Calculated properties

TaAlPtO<sub>6</sub> [P4<sub>2</sub>nm, no. 102] by r2SCAN + spin-orbit coupling => a-axis electrical conductivity per relaxation time σ/τ of the undoped material at 900 K 0.0012 ×10¹⁸ per Ω m s, c-axis electrical conductivity per relaxation time σ/τ of the undoped material at 900 K 0.00054 ×10¹⁸ per Ω m s
NiPdGe [P4/nmm], Ge 3d core level, reference: germanium, in space group 227 by r2SCAN => electron binding energy with the Fermi level taken as zero 29.17 eV, XPS chemical shift -0.19 eV, initial-state shift 0.14 eV, final-state contribution to the core-level shift -0.33 eV
Ba2Ni7F18 [P-1] by r2SCAN+U => average on-site IFC (Ba) 84 N/m, average on-site IFC (Ni) 243 N/m, average on-site IFC (F) 117 N/m
zirconium titanate [P2<sub>1</sub>2<sub>1</sub>2, no. 18] by HSE06 => high-frequency dielectric constant 5.12, RI 2.26, refractive index anisotropy (Δn) 0.116, normal-incidence reflectivity from ε<sub>∞</sub> 0.150, electronic contribution to the polarizability 9.42 Å³ per formula unit [experimental value: ZrTiO4 (Pbcn): refractive index = 2.2 (film, at 500 nm)]
CaAu<sub>2</sub>S<sub>4</sub>O<sub>16</sub> [C2/m, no. 12], electron carriers by r2SCAN + spin-orbit coupling (remark: The electrons are so heavy that they may hop rather than move in bands, which the calculation assumes) => Seebeck coefficient S at T = 600 K and doping concentration 1e+18 cm⁻³ -798 μV/K, Seebeck coefficient S at T = 600 K and doping concentration 1e+19 cm⁻³ -600 μV/K, Seebeck coefficient S at T = 600 K and doping concentration 1e+20 cm⁻³ -402 μV/K, Seebeck coefficient S at T = 600 K and doping concentration 1e+21 cm⁻³ -203 μV/K
Ru<sub>4</sub>Sr<sub>7</sub>O<sub>19</sub> [C2/m, no. 12], at T = 300 K by r2SCAN => phonon thermal conductivity along the a axis 1.2 W/mK, b-axis lattice thermal conductivity 1.8 W/mK, LTC along the c-axis 1.3 W/mK
AgSbP<sub>2</sub>O<sub>8</sub> [P-3, no. 147], mobile holes (h⁺) by r2SCAN + spin-orbit coupling => Seebeck coefficient S at T = 900 K and doping concentration 1e+18 cm⁻³ 816 μV/K, Seebeck coefficient S at T = 900 K and doping concentration 1e+19 cm⁻³ 618 μV/K, Seebeck coefficient S at T = 900 K and doping concentration 1e+20 cm⁻³ 420 μV/K, Seebeck coefficient S at T = 900 K and doping concentration 1e+21 cm⁻³ 228 μV/K
AuLi<sub>3</sub>S<sub>2</sub> [Ibam, no. 72], mobile holes (h⁺) by HSE06 + spin-orbit coupling => Seebeck coefficient S at T = 900 K and doping concentration 1e+18 cm⁻³ 640 μV/K, Seebeck coefficient S at T = 900 K and doping concentration 1e+19 cm⁻³ 443 μV/K, Seebeck coefficient S at T = 900 K and doping concentration 1e+20 cm⁻³ 256 μV/K, Seebeck coefficient S at T = 900 K and doping concentration 1e+21 cm⁻³ 98 μV/K
HgC<sub>4</sub>N<sub>2</sub>H<sub>4</sub>Br<sub>2</sub> [C2/m, no. 12], mobile holes (h⁺) by r2SCAN + spin-orbit coupling => Seebeck coefficient S at T = 900 K and doping concentration 1e+18 cm⁻³ 739 μV/K, Seebeck coefficient S at T = 900 K and doping concentration 1e+19 cm⁻³ 541 μV/K, Seebeck coefficient S at T = 900 K and doping concentration 1e+20 cm⁻³ 342 μV/K, Seebeck coefficient S at T = 900 K and doping concentration 1e+21 cm⁻³ 144 μV/K
ThCr2Si2-type Co<sub>2</sub>SrSi<sub>2</sub> [I4/mmm, no. 139] by r2SCAN => max. phonon frequency 401 cm^-1, mean phonon frequency 247 cm^-1, Debye temperature θ<sub>D</sub> from the average phonon frequency 473 K, max. phononic bandgap width 71 cm^-1, phonon zero-point energy E<sub>ZP</sub> 45.9 meV atom⁻¹, constant-volume specific heat capacity at 298 K 0.417 J/(g K)
CuYSrS<sub>3</sub> [Pnma, no. 62] by r2SCAN => one-dimensional rms displacement of Sr atoms at 298 K 0.103 Å, one-dimensional rms displacement of Y atoms at 298 K 0.082 Å, one-dimensional rms displacement of Cu atoms at 298 K 0.110 Å, one-dimensional rms displacement of S atoms at 298 K 0.087 Å
Nb<sub>3</sub>LaSr<sub>3</sub>O<sub>12</sub> [R3, no. 146] by r2SCAN => constant-volume specific heat capacity at 298 K 0.432 J/(g K)
SnZn<sub>2</sub>GeN<sub>4</sub> [Pmn2<sub>1</sub>, no. 31], mobile holes (h⁺) by HSE06 + spin-orbit coupling => Seebeck coefficient S at T = 600 K and doping concentration 1e+18 cm⁻³ 632 μV/K, Seebeck coefficient S at T = 600 K and doping concentration 1e+19 cm⁻³ 435 μV/K, Seebeck coefficient S at T = 600 K and doping concentration 1e+20 cm⁻³ 248 μV/K, Seebeck coefficient S at T = 600 K and doping concentration 1e+21 cm⁻³ 124 μV/K
ScAlO3 perovskite [Pnma], holes by HSE06 + spin-orbit coupling => Seebeck coefficient S at T = 300 K and doping concentration 1e+18 cm⁻³ 574 μV/K, Seebeck coefficient S at T = 300 K and doping concentration 1e+19 cm⁻³ 377 μV/K, Seebeck coefficient S at T = 300 K and doping concentration 1e+20 cm⁻³ 190 μV/K, Seebeck coefficient S at T = 300 K and doping concentration 1e+21 cm⁻³ 66 μV/K
cubic LaTiO3 [Pm-3m] by r2SCAN+U => scattering efficiency per unit path length and solid angle of the strongest Raman peak 0 ×10⁻⁹ per cm per sr, Raman scattering efficiency dS/dΩ summed over all modes 0 ×10⁻⁹ per cm per sr
A15 PtMo<sub>3</sub>, at T = 300 K by r2SCAN => third-order force as a percentage of the second-order force for classical thermal displacements 14, percentage contribution of four-phonon processes to the scattering of heat-carrying phonons 4, Wigner coherence term as a percentage of total κ<sub>L</sub> 5